r2SCAN with a full core hole predicts that an O atom (neighbours Ga at 1.83 Å (which has 4 O), Ga at 1.92 Å (4 O), In at 2.06 Å (5 O); 1.38 Å from the defect) at an O vacancy (charge +2; the missing O was bonded to 1 In, 2 Ga and 1 Zn; nearest metals Ga at 2.1 Å, Ga at 2.2 Å, In at 2.5 Å, Zn at 2.8 Å and Ga at 3.7 Å) in underdense amorphous InGaZnO4 of density 5.53 g/cm³ (broadened by 1 eV, energy scale aligned to the experimental peak of ZnO) (remark: such values missed their lab check; a learned potential made the glass) has a photon energy of the 5th of 5 absorption maxima at the oxygen K edge of 546.8 eV.

r2SCAN+rVV10 predicts that (dimethylamino)dimethyl(octyl)silane adsorbed on methylated a-SiO2 representing SiOCH, with surface densities of 2.8 nm⁻² for Si-CH3 and 1.4 nm⁻² for OH (2.90 nm² of surface per supercell) (remark: one patch of a glass that a learned potential made; the slab may have a lower form) has a shift in the slab cell's dipole moment caused by adsorption (positive end towards vacuum counted as positive) of 0.33 e Å, a shift in the adsorption energy due to zero-point vibrations of 0.07 eV and an adsorption entropy ΔS_ads at 250 °C and 1 bar, harmonic approximation of -248 J/(mol K).

PBEsol on r2SCAN+rVV10 geometries predicts that a vacuum-separated HfO2 (110) slab containing 6 cation planes and constructed from the tetragonal structure (space group P42/nmc) (indexed with a = 3.6 Å, b = 3.6 Å, c = 5.2 Å, clean (2×1) slab, symmetry fixed) (remark: not checked against measurements) has a bulk energy difference ΔE, parent phase minus monoclinic (P21/c) phase of 134.8 meV per cation.